{"formula": "a-SiO₂ (1 OH per 6 Si, Si₃₆O₇₅H₆ supercell)", "case": "reaction Si-OH + H2S → Si-SH + H2O of one molecule with one Si-OH bond, at one 1.61 Å bond selected for a low transition-state energy, attacked Si coordinated by 4 O, leaving O by 1 H and 1 Si, Si–O–H angle 119°", "xc": "transition-state theory on r2SCAN+rVV10", "remark": "not checked against measurements; the glass is a bond-switching model; the highest of 2 saddles; no tunnelling or back reaction", "pre-exponential factor including the ZPE term at 25 °C (log10 of the value in s⁻¹)": 11.0, "log10 of the first-order rate constant in s⁻¹ at 400 °C for a molecule adjacent to the bond": -2.2, "log10 per-bond rate (s⁻¹, equilibrated with 1 bar of gas, 400 °C)": -4.8, "pre-exponential factor including the ZPE term at 400 °C (log10 of the value in s⁻¹)": 10.6, "log10 of the first-order rate constant in s⁻¹ at 900 °C for a molecule adjacent to the bond": 3.1, "log10 per-bond rate (s⁻¹, equilibrated with 1 bar of gas, 900 °C)": -0.5}
{"formula": "amorphous Ta2O5 between TiN(001) electrodes with 5.2 more O per nm²", "case": "O atom (bonded to 2 Ta at 1.87 to 1.92 Å with an angle of 157°; 3.4 Å from the defect's centre; 5.2 Å into the amorphous Ta2O5 from the electrode's outer plane) at N on O's site (2.0 Å into the amorphous Ta2O5 from the electrode's outer plane) in a stack", "xc": "r2SCAN ΔSCF", "remark": "atoms' shifts narrowly missed their lab check; one small model of the interface", "O 1s core-level shift (CLS) referenced to the same atom in the defect-free cell [eV]": -0.25}
{"formula": "bare θ-TaN(0001), ending in Ta", "case": "surface Ta atom (bonded to 3 N, and to O of the adsorbate; level with the adsorbate-free surface's top heavy atom) beside reacted EtOH (split into C2H5O (on Ta) and H (on Ta)), surface coverage 1.12 nm⁻²", "xc": "r2SCAN ΔSCF on r2SCAN+rVV10 geometries", "remark": "its lab check passed, but had no case like this; the surface is metastable, as it has a lower form; other products may be lower", "Ta 4f7/2 core-level shift with respect to the substrate line [eV]": -0.62, "initial-state Ta 4f7/2 chemical shift referenced to the substrate signal [eV]": -0.19, "final-state contribution to the Ta 4f7/2 core-level shift relative to the substrate peak [eV]": -0.43}
{"formula": "amorphous In-Zn oxide (In:Zn = 1:5)", "case": "O atom (bonded to 1 In and 3 Zn; to 1 In and 2 Zn without the defect; 2.95 Å from the defect) at an O vacancy holding two H (charge 0; as two H on metals; the missing O was bonded to 4 Zn; nearest metals Zn at 1.9 Å, Zn at 1.9 Å, Zn at 2.3 Å, Zn at 2.4 Å and Zn at 3.1 Å)", "xc": "r2SCAN", "remark": "such values missed their lab check; a learned potential made the glass", "nuclear quadrupole coupling constant C_Q of ¹⁷O [MHz]": 3.86, "ηQ": 0.53}
{"formula": "ZrSiO4", "sg": "I41/amd", "case": "N on O's site next to N on O's site, charge 0", "xc": "r2SCAN", "Bader charge on a single O atom at 5.5 Å from the defect centre [e]": -1.48, "Bader charge on a single Zr atom at 5.7 Å from the defect centre [e]": 2.75}
{"formula": "a-InGaO (In:Ga = 1:2)", "case": "O atom (bonded to 2 In and 1 Ga; 2.77 Å from the defect) at an O vacancy (charge 0; the missing O was bonded to 2 In and 1 Ga; nearest metals Ga at 1.6 Å, In at 1.7 Å, In at 2.7 Å, In at 2.9 Å and Ga at 3.4 Å)", "xc": "r2SCAN", "remark": "not checked against measurements; a learned potential made the glass; with the core hole its sign may differ", "initial-state chemical shift of the O 1s binding energy from its mean in the defect-free film [eV]": -0.53, "initial-state contribution to the O 1s binding energy shift, referenced to the same atom with no defect present [eV]": 0.01}
{"formula": "one Mn adatom at the triangular-microfaceted B step of the Ru(0001) surface", "xc": "transition-state theory on RPBE with PBEsol's prefactor", "remark": "the same calculation in r2SCAN+rVV10 missed its lab check on barriers", "hop-over (roll-over) step-descent rate per path at 25 °C [s⁻¹]": 440, "hop-over (roll-over) step-descent rate per path at 100 °C [s⁻¹]": 40000, "hop-over (roll-over) step-descent rate per path at 250 °C [s⁻¹]": 6.8e+06, "hop-over (roll-over) step-descent rate per path at 400 °C [s⁻¹]": 1.2e+08}
{"formula": "bare m-ZrO₂(001) surface", "case": "ordered monolayer of the sulfonic acid C18H38O3S (R-SO3H → RSO3* + H*, R = octadecyl, H* on a surface anion)", "xc": "BEEF-vdW on rev-vdW-DF2 geometries", "remark": "not checked against measurements; the surface may rebuild to a lower form; a small difference, which magnifies errors; at one density or more, includes a rearrangement of the surface", "differential reaction energy per molecule from 2.48 to 3.73 molecules/nm² (negative = favorable) [eV]": -2.8}
{"formula": "β-PbF2(111)", "case": "reaction Pb* + 2 F* + SiBr4(g) → Pb vacancy + PbFBr(g) + SiFBr3(g) at a top Pb atom (originally bonded to 7 F), 1.35 nm² cell", "xc": "ωB97M-V//r2SCAN+rVV10", "remark": "r2SCAN+rVV10 missed its lab check on which materials etch; may include a rearrangement of the surface; the vacancy's form may be peculiar to r2SCAN+rVV10", "overall reaction energy per atom removed [eV]": 1.79}
{"formula": "loss of one H atom from adsorbed (CH₃)₃CNH₂ to the Mo(110) surface, leaving (CH₃)₃CNH* and H*, at a (CH₃)₃CN precoverage of 2.9 per nm²", "case": "1.75 nm² surface supercell", "xc": "harmonic transition-state theory on RPBE//rev-vdW-DF2", "remark": "may be too fast, as any rise to the separated fragments isn't counted; the reactant is unbound in this method, so this means little", "log10 of the rate constant of the forward reaction in s⁻¹ at 200 °C": 3.9, "log10 of the rate constant of the forward reaction in s⁻¹ at 300 °C": 5.5, "log10 of the rate constant of the forward reaction in s⁻¹ at 400 °C": 6.6}
{"formula": "MgO", "sg": "Fm-3m", "case": "Ti on Mg's site, charge +1, spin 1/2, about D4h symmetry, nucleus: Mg with 6 O at 2.08 to 2.13 Å, 3.0 Å from the atom with the most spin, mean of 4 alike", "xc": "PBEsol on HSE06 geometries", "remark": "the isotropic part lacks core polarization", "A_iso(²⁵Mg) [MHz]": -1.10, "axial component b of the ²⁵Mg hyperfine tensor (A∥ = A_iso + 2b) [MHz]": -0.18}
{"formula": "GaN", "case": "F interstitial defect adjacent to a Ga vacancy defect, total spin moment of 1 μB in the +1 charge state and 2 μB in the 0 charge state", "xc": "HISS", "remark": "the spin is unsure; may be a broken-symmetry spin state; the same atoms are lower as another defect", "ΔQ (+1/0) [amu^½ Å]": 2.03, "largest atom displacement on changing charge state, +1/0 [angstrom]": 0.20}
{"formula": "Ge", "case": "substitutional N adjacent to substitutional C, total spin moment of 1 μB in the -2 charge state and 0 μB in the -3 charge state", "xc": "HSE06", "remark": "it has rearranged away from the named sites; one charge is never the lowest (negative U); depends on the cell's size; such barriers missed their lab check, and real ones can be far lower", "electron capture barrier Eb (classical, CCD, initial charge state q = -2) [eV]": 0.01, "Eb (Marcus), electron capture, q = -2 [eV]": 0.01}
{"formula": "an extra Na atom in amorphous Ru70Ta30", "case": "relaxed from the largest voids, mean over sites", "xc": "r2SCAN", "remark": "a learned potential made the glass", "net Bader charge on Na at the saddle point of the lowest-barrier jump [e]": 0.72, "QTAIM atomic volume of Na at the saddle point of the hop with the smallest migration barrier [Å^3]": 6.8, "local magnetic moment of Na at the transition state of the lowest-barrier jump [μB]": 0, "Na nearest-neighbor distance in the transition state of the easiest hop [angstrom]": 2.52}
{"formula": "In-Ga-Zn oxide (amorphous, 10:1:1 metal atomic ratio)", "case": "H atom (neighbours In at 1.75 Å (which has 4 O); nearest O at 2.49 and 2.77 Å) at an O vacancy with one H 2.7 Å away (charge -1; as H on metal; the missing O was bonded to 3 In; the metals nearest to the vacant site are Ga at 1.6 Å, In at 2.1 Å, In at 2.1 Å, In at 2.2 Å and In at 3.9 Å)", "xc": "r2SCAN", "remark": "such values missed their lab check, which had only other elements; a learned potential made the glass; it may ionize in a larger cell; metals trap two of the electrons, and in HSE06 such forms are almost never as stable as charge +1", "²H quadrupole coupling constant C_Q [MHz]": 0.056, "ηQ": 0.07}
{"formula": "a-SiO₂ (4.1 OH/nm²)", "case": "band of the Si-O stretch of OH bonded to Si (3 modes per cell) at the reacting site before the step O-H* + SiMe3Cl → O-SiMe3* + HCl, 1.5 nm² supercell", "xc": "PBEsol", "remark": "such values missed their lab check in r2SCAN+rVV10; one small patch, and a learned potential made the glass", "intensity-weighted harmonic frequency ΣI_iω_i/ΣI_i [cm^-1]": 941}